Computed values

[TASK] interstitial H near the interface of amorphous ZrO2 on amorphous Al2O3, 3.3 Å into the amorphous ZrO2 from interface 1, bonded to 1 O at charge +1, bonded to 2 Zr at charge -1 (remark: one site in one model; a metastable level in HSE06; the same calculation in HSE06 missed its lab check): (0/-1) charge transition level above the VBM of amorphous ZrO2 = 1.19 eV